First-principles data

We ran r2SCAN+rVV10 on a lone aluminum adatom on monolayer WSe<sub>2</sub> (remark: the program warned about an electronic state) and found that its nearest-neighbour distance to Se at the preferred adsorption site is 2.64 Å, its perpendicular height over the clean surface's highest atom, in the most favorable site is 1.96 Å, its q<sub>Bader</sub> at the most stable adsorption site is 0.75 e and its adatom local spin magnetic moment, magnitude, by Hirshfeld analysis at the energetically most favorable site is 0.17 μ_B.

We ran r2SCAN+rVV10 on an isolated Ir atom adsorbed on the basal plane of single-layer 1T-PtSe<sub>2</sub> (remark: the adatom is metastable, as it's lower once it enters or rearranges the surface) and found that its nearest-neighbour distance to Se at the preferred adsorption site is 2.35 Å, its perpendicular height over the clean surface's highest atom, in the most favorable site is -0.09 Å, its q<sub>Bader</sub> at the most stable adsorption site is 0.17 e and its adatom local spin magnetic moment, magnitude, by Hirshfeld analysis at the energetically most favorable site is 0.52 μ_B.